Computed values

crystal & symmetry & system & method & result \\
\hline
trigonal MnGeTeO₆ & P3̄1c & T = 600 K & r2SCAN+U & κ-weighted median phonon group velocity for transport along the most conductive direction 2.9 km/s; median τ of heat-carrying phonons along the κ_max direction 4.4 ps \\
hexagonal W₃MoSe₄S₄ & P6̄m2 & T = 600 K & r2SCAN+rVV10 & median speed of heat-carrying phonons along the lowest-κ direction 1.4 km/s; median τph (heat carriers, lowest-κ direction) 52 ps \\